Simulation summary

Task: estimate the rev-vdW-DF2 result for SiCl2SiCl3* on Si-terminated NbSi2(10-12).
Answer: nearest-neighbour Si_ads–Nb_surf distance 2.65 Å, nearest-neighbor distance from adsorbate Si to surface Si 2.86 Å, longest Cl-Si bond length in the adsorbate 2.14 Å and Si-Si bond length of the adsorbed species 2.37 Å